First-principles data

Compound	Symmetry	Theory	Remark	Enthalpy of formation [eV atom⁻¹]
HfSn3Se8	Pm-3m	PET-OMAD-S (machine-learned potential)	-	-0.3
orthorhombic ordered Cs0.5K0.5Cl	#63	GGA-PBE	-	-1.9
VReS2Se2	P-6m2	rev-vdW-DF2	-	-0.6
Sc2TaNbO8	Immm	r2SCAN+rVV10	doubtful: it includes the strain energy of another functional's geometry	-3.4
trigonal CN3RuV3	#156	GGA-PBEsol	-	-0.7
tetragonal Li2Nb2O7Pb	#139	GGA-PBE	-	-2.3
monoclinic F11FeHf2Na	#12	PBE+U	-	-3.8
ReMoO6	P4212	r²SCAN	doubtful: it includes the strain energy of another functional's geometry	-1.9
orthorhombic O2SnSr	#36	rVV10	-	-2.2
BaZrTe3	P63/mmc	SevenNet-0 (machine-learned potential)	-	-1.2
hexagonal MoP	#194	r²SCAN	-	-0.7
monoclinic B4CoFe2Ni	#6	PW91	doubtful: it includes the strain energy of another functional's geometry	-0.4